Computed values

Q: What does a collision-limit estimate on ωB97M(2)//PBE0-D3(BJ) give for the gas-phase reaction BiMe2(NHMe) → BiMe2 + NHMe (remark: not checked against measurements)?
A: The log10 k∞ (s⁻¹), upper bound, 200 °C is -4.5, the log10 k∞ (s⁻¹), upper bound, 300 °C is -0.4 and the log10 k∞ (s⁻¹), upper bound, 400 °C is 2.4.

Q: What does transition-state theory with Eckart tunneling on ωB97M-V//ωB97X-D3(BJ) give for the gas-phase protolysis Rh(acac)(cod) + HI → Rh(cod)I + Hacac (Hacac: acetylacetone (enol), acac: acetylacetonate, cod: 1,5-cyclooctadiene) (remark: this method missed its lab check on rates)?
A: The log10 of the high-pressure-limit rate constant (cm³ molecule⁻¹ s⁻¹) at 100 °C is -15.2, the log10 of the high-pressure-limit rate constant (cm³ molecule⁻¹ s⁻¹) at 200 °C is -15.0, the log10 of the high-pressure-limit rate constant (cm³ molecule⁻¹ s⁻¹) at 300 °C is -14.8 and the log10 of the high-pressure-limit rate constant (cm³ molecule⁻¹ s⁻¹) at 400 °C is -14.7.

Q: What does scalar-relativistic PBE0 give for an isolated neutral Co–Lu atom pair (energy: CM frame, scattering: classical, potential: repulsive part, state: lowest found) (remark: not checked against measurements)?
A: The elastic momentum-transfer cross section Qm at 100 eV is 3.82 Å², the elastic momentum-transfer cross section Qm at 300 eV is 2.54 Å², the elastic momentum-transfer cross section Qm at 1000 eV is 1.51 Å² and the elastic momentum-transfer cross section Qm at 3000 eV is 0.843 Å².

Q: What does r²SCAN+rVV10//rev-vdW-DF2 give for SiCl* → Cl* + Si* on Si-terminated tetragonal WSi2(112) (remark: the same calculation in rev-vdW-DF2 missed its lab check)?
A: The reaction barrier measured from the adsorbed reactant is 0.39 eV.